DFT results

At the DFT (r2SCAN) level, tetragonal La2ScZrO (P4/mmm, tetragonal) shows an intraband plasma frequency of 2.98 eV, a Fermi-surface rms average of vF of 4.77 ×10⁵ m/s, a ρ0λ product of 27.7 ×10⁻¹⁶ Ω m², a lowest free-carrier plasma energy of 2.93 eV, a largest intraband plasma frequency of 3.09 eV and a resistivity scaling figure of merit ρλ for the best axis of 26.5 ×10⁻¹⁶ Ω m².
According to DFT (r2SCAN), tetragonal Zr4FeGa (P4/mcc, tetragonal) has an intraband plasma frequency of 2.71 eV, a Fermi-surface rms average of vF of 2.66 ×10⁵ m/s, a ρ0λ product of 19.6 ×10⁻¹⁶ Ω m², a lowest free-carrier plasma energy of 2.29 eV, a largest intraband plasma frequency of 3.40 eV and a resistivity scaling figure of merit ρλ for the best axis of 13.7 ×10⁻¹⁶ Ω m².
At the DFT (r2SCAN) level, monoclinic AgZn4Al5 (C2/m, monoclinic) shows an intraband plasma frequency of 9.81 eV, a Fermi-surface rms average of vF of 14.0 ×10⁵ m/s, a ρ0λ product of 7.41 ×10⁻¹⁶ Ω m², a lowest free-carrier plasma energy of 9.21 eV, a largest intraband plasma frequency of 10.41 eV and a resistivity scaling figure of merit ρλ for the best axis of 6.66 ×10⁻¹⁶ Ω m².
According to r2SCAN+rVV10, monoclinic TaWTe4 (Cm, monoclinic) has an intraband plasma frequency of 2.44 eV, a Fermi-surface rms average of vF of 3.94 ×10⁵ m/s, a ρ0λ product of 35.2 ×10⁻¹⁶ Ω m², a lowest free-carrier plasma energy of 1.34 eV, a largest intraband plasma frequency of 3.39 eV and a resistivity scaling figure of merit ρλ for the best axis of 20.6 ×10⁻¹⁶ Ω m².
According to r2SCAN+U, TlPu2F8 (C2/m) has an intraband plasma frequency of 0.32 eV, a Fermi-surface rms average of vF of 0.27 ×10⁵ m/s, a ρ0λ product of 138 ×10⁻¹⁶ Ω m², a lowest free-carrier plasma energy of 0.22 eV, a largest intraband plasma frequency of 0.37 eV and a resistivity scaling figure of merit ρλ for the best axis of 107 ×10⁻¹⁶ Ω m².
According to DFT (r2SCAN), TaNbW (Cmcm) has an intraband plasma frequency of 6.83 eV, a Fermi-surface rms average of vF of 5.69 ×10⁵ m/s, a ρ0λ product of 6.52 ×10⁻¹⁶ Ω m², a lowest free-carrier plasma energy of 5.30 eV, a largest intraband plasma frequency of 7.61 eV and a resistivity scaling figure of merit ρλ for the best axis of 5.24 ×10⁻¹⁶ Ω m².
At the DFT (r2SCAN) level, monoclinic YMgRu (P21/c, monoclinic) shows an intraband plasma frequency of 2.26 eV, a Fermi-surface rms average of vF of 2.39 ×10⁵ m/s, a ρ0λ product of 25.7 ×10⁻¹⁶ Ω m², a lowest free-carrier plasma energy of 2.15 eV, a largest intraband plasma frequency of 2.33 eV and a resistivity scaling figure of merit ρλ for the best axis of 24.4 ×10⁻¹⁶ Ω m².
At the DFT (r2SCAN) level, Mg3Pd4Zn4 (I4/mmm) shows an intraband plasma frequency of 6.52 eV, a Fermi-surface rms average of vF of 8.88 ×10⁵ m/s, a ρ0λ product of 10.6 ×10⁻¹⁶ Ω m², a lowest free-carrier plasma energy of 5.94 eV, a largest intraband plasma frequency of 6.79 eV and a resistivity scaling figure of merit ρλ for the best axis of 9.34 ×10⁻¹⁶ Ω m².
According to DFT (r2SCAN), tetragonal Y2Ni3GaGe4 (P-4m2, tetragonal) has an intraband plasma frequency of 4.47 eV, a Fermi-surface rms average of vF of 5.92 ×10⁵ m/s, a ρ0λ product of 15.5 ×10⁻¹⁶ Ω m², a lowest free-carrier plasma energy of 3.00 eV, a largest intraband plasma frequency of 5.05 eV and a resistivity scaling figure of merit ρλ for the best axis of 12.5 ×10⁻¹⁶ Ω m².
According to r2SCAN+rVV10, rhombohedral SrZrAs2 (R-3m, rhombohedral) has an intraband plasma frequency of 1.94 eV, a Fermi-surface rms average of vF of 5.65 ×10⁵ m/s, a ρ0λ product of 75.0 ×10⁻¹⁶ Ω m², a lowest free-carrier plasma energy of 1.65 eV, a largest intraband plasma frequency of 2.07 eV and a resistivity scaling figure of merit ρλ for the best axis of 67.1 ×10⁻¹⁶ Ω m².
At the r2SCAN+U level, orthorhombic Sr3YbMn2O8 (Amm2, orthorhombic) shows an intraband plasma frequency of 1.69 eV, a Fermi-surface rms average of vF of 1.56 ×10⁵ m/s, a ρ0λ product of 59.1 ×10⁻¹⁶ Ω m², a lowest free-carrier plasma energy of 0.08 eV, a largest intraband plasma frequency of 2.11 eV and a resistivity scaling figure of merit ρλ for the best axis of 37.8 ×10⁻¹⁶ Ω m².
According to DFT (r2SCAN), Ti5Ta2Mo5 (C2/m) has an intraband plasma frequency of 3.96 eV, a Fermi-surface rms average of vF of 2.78 ×10⁵ m/s, a ρ0λ product of 9.65 ×10⁻¹⁶ Ω m², a lowest free-carrier plasma energy of 2.94 eV, a largest intraband plasma frequency of 5.13 eV and a resistivity scaling figure of merit ρλ for the best axis of 5.91 ×10⁻¹⁶ Ω m².
According to r2SCAN+rVV10, orthorhombic BaAg2CrSe4 (I222, orthorhombic) has an intraband plasma frequency of 0.67 eV, a Fermi-surface rms average of vF of 1.68 ×10⁵ m/s, a ρ0λ product of 251 ×10⁻¹⁶ Ω m², a lowest free-carrier plasma energy of 0.63 eV, a largest intraband plasma frequency of 0.70 eV and a resistivity scaling figure of merit ρλ for the best axis of 221 ×10⁻¹⁶ Ω m².
According to DFT (r2SCAN), NbVSn (I4mm) has an intraband plasma frequency of 3.23 eV, a Fermi-surface rms average of vF of 4.06 ×10⁵ m/s, a ρ0λ product of 20.4 ×10⁻¹⁶ Ω m², a lowest free-carrier plasma energy of 3.21 eV, a largest intraband plasma frequency of 3.27 eV and a resistivity scaling figure of merit ρλ for the best axis of 20.0 ×10⁻¹⁶ Ω m².
At the DFT (r2SCAN) level, cubic NiPdPtIn (F-43m, cubic) shows an intraband plasma frequency of 3.84 eV, a Fermi-surface rms average of vF of 3.71 ×10⁵ m/s and a ρ0λ product of 14.3 ×10⁻¹⁶ Ω m².
According to r2SCAN+rVV10, EuY2Te4 (P2/m) has an intraband plasma frequency of 0.51 eV, a Fermi-surface rms average of vF of 1.75 ×10⁵ m/s, a ρ0λ product of 508 ×10⁻¹⁶ Ω m², a lowest free-carrier plasma energy of 0.21 eV, a largest intraband plasma frequency of 0.62 eV and a resistivity scaling figure of merit ρλ for the best axis of 380 ×10⁻¹⁶ Ω m².
At the DFT (r2SCAN) level, monoclinic CuSe2 (C2/m, monoclinic) shows an intraband plasma frequency of 3.98 eV, a Fermi-surface rms average of vF of 4.99 ×10⁵ m/s, a ρ0λ product of 16.3 ×10⁻¹⁶ Ω m², a lowest free-carrier plasma energy of 1.60 eV, a largest intraband plasma frequency of 4.96 eV and a resistivity scaling figure of merit ρλ for the best axis of 10.2 ×10⁻¹⁶ Ω m². In experiments on CuSe2 (phase not stated), the plasma energy is 5.4 eV (approximate, free-carrier part with interband transitions removed, reflectivity Drude-oscillator fit).
According to DFT (r2SCAN), rhombohedral ScHf2Zn9 (R-3m, rhombohedral) has an intraband plasma frequency of 4.25 eV, a Fermi-surface rms average of vF of 4.82 ×10⁵ m/s, a ρ0λ product of 14.3 ×10⁻¹⁶ Ω m², a lowest free-carrier plasma energy of 4.09 eV, a largest intraband plasma frequency of 4.33 eV and a resistivity scaling figure of merit ρλ for the best axis of 13.7 ×10⁻¹⁶ Ω m².
At the DFT (r2SCAN) level, monoclinic ZrTa2Nb6 (C2/m, monoclinic) shows an intraband plasma frequency of 5.17 eV, a Fermi-surface rms average of vF of 3.73 ×10⁵ m/s, a ρ0λ product of 7.64 ×10⁻¹⁶ Ω m², a lowest free-carrier plasma energy of 5.10 eV, a largest intraband plasma frequency of 5.31 eV and a resistivity scaling figure of merit ρλ for the best axis of 7.36 ×10⁻¹⁶ Ω m².
At the DFT (r2SCAN) level, orthorhombic Ca2PdAuAl4 (Amm2, orthorhombic) shows an intraband plasma frequency of 4.64 eV, a Fermi-surface rms average of vF of 6.87 ×10⁵ m/s, a ρ0λ product of 16.7 ×10⁻¹⁶ Ω m², a lowest free-carrier plasma energy of 4.11 eV, a largest intraband plasma frequency of 5.24 eV and a resistivity scaling figure of merit ρλ for the best axis of 14.0 ×10⁻¹⁶ Ω m².
At the DFT (r2SCAN) level, orthorhombic MgSn (Pmmn, orthorhombic) shows an intraband plasma frequency of 5.31 eV, a Fermi-surface rms average of vF of 9.16 ×10⁵ m/s, a ρ0λ product of 17.9 ×10⁻¹⁶ Ω m², a lowest free-carrier plasma energy of 2.48 eV, a largest intraband plasma frequency of 7.21 eV and a resistivity scaling figure of merit ρλ for the best axis of 10.5 ×10⁻¹⁶ Ω m².
At the DFT (r2SCAN) level, Mg8InSn4 (Pm-3m) shows an intraband plasma frequency of 4.21 eV, a Fermi-surface rms average of vF of 7.69 ×10⁵ m/s and a ρ0λ product of 23.0 ×10⁻¹⁶ Ω m².
At the DFT (r2SCAN) level, BaC8 (Fddd) shows an intraband plasma frequency of 4.44 eV, a Fermi-surface rms average of vF of 7.01 ×10⁵ m/s, a ρ0λ product of 19.0 ×10⁻¹⁶ Ω m², a lowest free-carrier plasma energy of 1.44 eV, a largest intraband plasma frequency of 5.35 eV and a resistivity scaling figure of merit ρλ for the best axis of 13.4 ×10⁻¹⁶ Ω m².
According to r2SCAN+rVV10, trigonal Ra2SrN2 (P-3m1, trigonal) has an intraband plasma frequency of 0.45 eV, a Fermi-surface rms average of vF of 2.29 ×10⁵ m/s, a ρ0λ product of 832 ×10⁻¹⁶ Ω m², a lowest free-carrier plasma energy of 0.27 eV, a largest intraband plasma frequency of 0.52 eV and a resistivity scaling figure of merit ρλ for the best axis of 665 ×10⁻¹⁶ Ω m².